[r2SCAN+rVV10 shifted to the HSE06 gap] rhombohedral TlSrSeI [R3m, no. 160]: refractive index at long wavelengths = 2.28, electronic permittivity = 5.20, refractive index at 589 nm = 2.43, birefringence at long wavelengths = 0.038, birefringence at 589 nm = 0.047, Abbe number = 12
[r2SCAN+U shifted to the HSE06 gap] orthorhombic rubidium lead molybdenum fluoride RbPbMoF6 [Imma, no. 74]: refractive index at long wavelengths = 1.63, electronic permittivity = 2.66, refractive index at 589 nm = 1.66, birefringence at long wavelengths = 0.033, birefringence at 589 nm = 0.038, Abbe number = 33